First-principles data

When InAs/In0.25Al0.25Ga0.5As (substrate: InP(001)) is calculated with HSE06 + spin-orbit coupling, the ΔE_c (In0.25Al0.25Ga0.5As relative to InAs) is 0.527 eV, the ΔE_v (InAs relative to In0.25Al0.25Ga0.5As) is 0.199 eV, the computed band gap E_g of InAs is 0.319 eV and the computed band gap E_g of In0.25Al0.25Ga0.5As is 1.04 eV.

When GaSb/In0.75Al0.25As0.875Sb0.125 (substrate: GaSb(001)) is calculated with HSE06 + spin-orbit coupling, the ΔE_c (In0.75Al0.25As0.875Sb0.125 relative to GaSb) is -0.590 eV, the ΔE_v (GaSb relative to In0.75Al0.25As0.875Sb0.125) is 0.518 eV, the computed band gap E_g of GaSb is 0.589 eV and the computed band gap E_g of In0.75Al0.25As0.875Sb0.125 is 0.517 eV.

We ran HSE06 + spin-orbit coupling on Si0.21875Ge0.78125/Ge (substrate: Ge(110)) and found that its ΔE_c (Ge relative to Si0.21875Ge0.78125) is 0.0337 eV, its ΔE_v (Si0.21875Ge0.78125 relative to Ge) is -0.150 eV, its computed band gap E_g of Si0.21875Ge0.78125 is 0.832 eV and its computed band gap E_g of Ge is 0.716 eV.

We ran HSE06 + spin-orbit coupling on In0.1875Al0.125Ga0.6875As/In0.6875Ga0.3125As0.125P0.875 (substrate: GaAs(001)) and found that its ΔE_c (In0.6875Ga0.3125As0.125P0.875 relative to In0.1875Al0.125Ga0.6875As) is -0.0230 eV, its ΔE_v (In0.1875Al0.125Ga0.6875As relative to In0.6875Ga0.3125As0.125P0.875) is 0.300 eV, its computed band gap E_g of In0.1875Al0.125Ga0.6875As is 1.23 eV and its computed band gap E_g of In0.6875Ga0.3125As0.125P0.875 is 1.51 eV.

We ran HSE06 + spin-orbit coupling on Si0.9375Ge0.0625/Si0.90625Sn0.09375 (substrate: Ge(110)) and found that its ΔE_c (Si0.90625Sn0.09375 relative to Si0.9375Ge0.0625) is 0.0584 eV, its ΔE_v (Si0.9375Ge0.0625 relative to Si0.90625Sn0.09375) is -0.0754 eV, its computed band gap E_g of Si0.9375Ge0.0625 is 0.808 eV and its computed band gap E_g of Si0.90625Sn0.09375 is 0.791 eV.

When AlAs0.5625P0.4375/GaP (substrate: GaP(001)) is calculated with HSE06 + spin-orbit coupling, the ΔE_c (GaP relative to AlAs0.5625P0.4375) is 0.564 eV, the ΔE_v (AlAs0.5625P0.4375 relative to GaP) is -0.151 eV, the computed band gap E_g of AlAs0.5625P0.4375 is 1.81 eV and the computed band gap E_g of GaP is 2.22 eV.

We ran HSE06 + spin-orbit coupling on In0.1875Ga0.8125As0.5625Sb0.4375/In0.875Al0.125As0.1875P0.8125 on InP(001) and found that its ΔE_c (In0.875Al0.125As0.1875P0.8125 relative to In0.1875Ga0.8125As0.5625Sb0.4375) is 0.0550 eV, its ΔE_v (In0.1875Ga0.8125As0.5625Sb0.4375 relative to In0.875Al0.125As0.1875P0.8125) is 0.776 eV, its computed band gap E_g of In0.1875Ga0.8125As0.5625Sb0.4375 is 0.576 eV and its computed band gap E_g of In0.875Al0.125As0.1875P0.8125 is 1.41 eV.

We ran HSE06 + spin-orbit coupling on Al0.1875Ga0.8125N/GaN (substrate: Al0.1875Ga0.8125N(10−10)) and found that its ΔE_c (GaN relative to Al0.1875Ga0.8125N) is -0.186 eV, its computed band gap E_g of Al0.1875Ga0.8125N is 3.62 eV and its computed band gap E_g of GaN is 3.29 eV.

When In0.5Ga0.5As/GaAs0.5Sb0.5 on InP(001) is calculated with HSE06 + spin-orbit coupling, the ΔE_c (GaAs0.5Sb0.5 relative to In0.5Ga0.5As) is 0.447 eV, the ΔE_v (In0.5Ga0.5As relative to GaAs0.5Sb0.5) is -0.357 eV, the computed band gap E_g of In0.5Ga0.5As is 0.652 eV and the computed band gap E_g of GaAs0.5Sb0.5 is 0.741 eV.

We ran HSE06 + spin-orbit coupling on In0.125Ga0.875As0.8125Sb0.1875/In0.6875Al0.3125P (substrate: InP(001)) and found that its ΔE_c (In0.6875Al0.3125P relative to In0.125Ga0.875As0.8125Sb0.1875) is 0.545 eV, its ΔE_v (In0.125Ga0.875As0.8125Sb0.1875 relative to In0.6875Al0.3125P) is 0.705 eV, its computed band gap E_g of In0.125Ga0.875As0.8125Sb0.1875 is 0.585 eV and its computed band gap E_g of In0.6875Al0.3125P is 1.83 eV.

We ran a dielectric-dependent hybrid + spin-orbit coupling on SrZr0.75Hf0.25O3/KNbO3 (substrate: SrZr0.75Hf0.25O3(001)) (remark: this method failed a lab check: barrier for electrons) and found that its ΔE_c (KNbO3 relative to SrZr0.75Hf0.25O3) is -2.55 eV.

We ran HSE06 + spin-orbit coupling on GaSb/In0.625Al0.375As0.5625Sb0.4375 (substrate: GaSb(001)) and found that its ΔE_c (In0.625Al0.375As0.5625Sb0.4375 relative to GaSb) is -0.249 eV, its ΔE_v (GaSb relative to In0.625Al0.375As0.5625Sb0.4375) is 0.425 eV, its computed band gap E_g of GaSb is 0.589 eV and its computed band gap E_g of In0.625Al0.375As0.5625Sb0.4375 is 0.764 eV.

We ran a dielectric-dependent hybrid + spin-orbit coupling on PbZrO3/LaYO3 (substrate: LaYO3(001)) (remark: this method failed a lab check: barrier for electrons) and found that its ΔE_c (LaYO3 relative to PbZrO3) is 3.21 eV.

When Mg0.25Zn0.75O/Mg0.0625Zn0.9375O (substrate: GaN(0001)) is calculated with HSE06 + spin-orbit coupling, the ΔE_c (Mg0.0625Zn0.9375O relative to Mg0.25Zn0.75O) is -0.258 eV, the computed band gap E_g of Mg0.25Zn0.75O is 3.02 eV and the computed band gap E_g of Mg0.0625Zn0.9375O is 2.59 eV.

We ran HSE06 + spin-orbit coupling on In0.0625Ga0.9375N/Al0.3125Ga0.6875N (substrate: GaN(0001)) and found that its ΔE_c (Al0.3125Ga0.6875N relative to In0.0625Ga0.9375N) is 0.521 eV, its computed band gap E_g of In0.0625Ga0.9375N is 2.96 eV and its computed band gap E_g of Al0.3125Ga0.6875N is 3.80 eV.

We ran HSE06 + spin-orbit coupling on Si0.875Ge0.125/Si (substrate: Si(110)) and found that its ΔE_c (Si relative to Si0.875Ge0.125) is -0.0320 eV, its ΔE_v (Si0.875Ge0.125 relative to Si) is 0.139 eV, its computed band gap E_g of Si0.875Ge0.125 is 1.02 eV and its computed band gap E_g of Si is 1.12 eV.

We ran HSE06 + spin-orbit coupling on In0.5Ga0.5P/AlAs0.875P0.125 on GaAs(001) and found that its ΔE_c (AlAs0.875P0.125 relative to In0.5Ga0.5P) is -0.100 eV, its ΔE_v (In0.5Ga0.5P relative to AlAs0.875P0.125) is 0.134 eV, its computed band gap E_g of In0.5Ga0.5P is 1.94 eV and its computed band gap E_g of AlAs0.875P0.125 is 1.97 eV.

When In0.4375Ga0.5625As/In0.25Al0.75As0.875P0.125 (substrate: InP(001)) is calculated with HSE06 + spin-orbit coupling, the ΔE_c (In0.25Al0.75As0.875P0.125 relative to In0.4375Ga0.5625As) is 0.714 eV, the ΔE_v (In0.4375Ga0.5625As relative to In0.25Al0.75As0.875P0.125) is 0.365 eV, the computed band gap E_g of In0.4375Ga0.5625As is 0.627 eV and the computed band gap E_g of In0.25Al0.75As0.875P0.125 is 1.71 eV.

When InAs0.75P0.25/InP (substrate: GaP0.25Sb0.75(110)) is calculated with HSE06 + spin-orbit coupling, the ΔE_c (InP relative to InAs0.75P0.25) is 0.252 eV, the ΔE_v (InAs0.75P0.25 relative to InP) is 0.412 eV, the computed band gap E_g of InAs0.75P0.25 is 0.589 eV and the computed band gap E_g of InP is 1.25 eV.

We ran HSE06 + spin-orbit coupling on Al0.8125Ga0.1875As0.9375Sb0.0625/GaAs on AlAs0.9375Sb0.0625(001) and found that its ΔE_c (GaAs relative to Al0.8125Ga0.1875As0.9375Sb0.0625) is -0.277 eV, its ΔE_v (Al0.8125Ga0.1875As0.9375Sb0.0625 relative to GaAs) is -0.377 eV, its computed band gap E_g of Al0.8125Ga0.1875As0.9375Sb0.0625 is 1.85 eV and its computed band gap E_g of GaAs is 1.19 eV.

When Ge0.875Sn0.125/Si0.1875Ge0.8125 (substrate: Si0.5Ge0.5(001)) is calculated with HSE06 + spin-orbit coupling, the ΔE_c (Si0.1875Ge0.8125 relative to Ge0.875Sn0.125) is 0.0656 eV, the ΔE_v (Ge0.875Sn0.125 relative to Si0.1875Ge0.8125) is 0.453 eV and the computed band gap E_g of Si0.1875Ge0.8125 is 0.812 eV.

When In0.125Ga0.875As/AlP on GaAs(001) is calculated with HSE06 + spin-orbit coupling, the ΔE_c (AlP relative to In0.125Ga0.875As) is -0.162 eV, the ΔE_v (In0.125Ga0.875As relative to AlP) is 0.959 eV, the computed band gap E_g of In0.125Ga0.875As is 1.09 eV and the computed band gap E_g of AlP is 1.89 eV.

We ran HSE06 + spin-orbit coupling on GaN/In0.0625Al0.1875Ga0.75N (substrate: GaN(10−10)) and found that its ΔE_c (In0.0625Al0.1875Ga0.75N relative to GaN) is 0.0288 eV, its computed band gap E_g of GaN is 3.22 eV and its computed band gap E_g of In0.0625Al0.1875Ga0.75N is 3.31 eV.

We ran HSE06 + spin-orbit coupling on ZnSe0.4375Te0.5625/MgSe (substrate: MgSe(001)) and found that its ΔE_c (MgSe relative to ZnSe0.4375Te0.5625) is 0.125 eV, its ΔE_v (ZnSe0.4375Te0.5625 relative to MgSe) is 1.55 eV, its computed band gap E_g of ZnSe0.4375Te0.5625 is 1.85 eV and its computed band gap E_g of MgSe is 3.52 eV.